DFT results

We ran DFT (PBEsol) on substitutional antimony on the iridium site (Sb(Ir)) in rutile iridium oxide (1 in 8) and found that its DOS near E_F (about ±0.4 eV) is 0.422 states/eV per atom. When a nanosheet of LaYTe₆ is calculated with AM05, the DOS near E_F (about ±0.4 eV) is 0.269 states/eV per atom. When a neutral vacancy on the magnesium sublattice (V(Mg)) in rhombohedral MgBe₄Au₃ (R3, rhombohedral) (32-atom cell) is calculated with DFT (r2SCAN), the DOS near E_F (about ±0.4 eV) is 0.222 states/eV per atom. We ran DFT (PBEsol) on substitutional magnesium on the lead site (Mg(Pb)) in hexagonal Ti₃Pb (P6₃/mmc, hexagonal) (under +1.2% of biaxial strain in the (0001) plane, 25% Mg) and found that its DOS near E_F (about ±0.4 eV) is 1.248 states/eV per atom.